Simulation summary

Task: estimate the r2SCAN meta-GGA result for MnIr4 [I4/m].
Answer: heat of formation -0.2 eV per atom

Q: What does r2SCAN+rVV10 give for Br2 Sc1 [P3̄m1, trigonal]?
A: The crystallographic density Dx is 4.34 g/cc, the ΔE vs. competing phases is 41 meV atom⁻¹, the cohesive energy (E_coh) is 4.13 eV per atom and the DOS at EF is 0.55 per eV per atom.